water-solvated [PbCl(OH)(H2O)2] complex, seesaw, S = 0
functional: ωB97M-V/SMD//B3LYP-D4 with no outer waters
Wiberg bond order from Pb to Cl: 0.56
Wiberg bond order from Pb to hydroxide: 0.57
Wiberg bond order from Pb to water: 0.18

[PbCl3]⁻ in aqueous solution, trigonal-pyramidal geometry, singlet state
functional: ωB97M-V/SMD//B3LYP-D4 with no outer waters
Wiberg bond order from Pb to Cl: 0.57